DFT results

compound, space group, method, V/N [Å3/atom]
V12RhGe3, "Pmmm, orthorhombic", r2SCAN, 13.3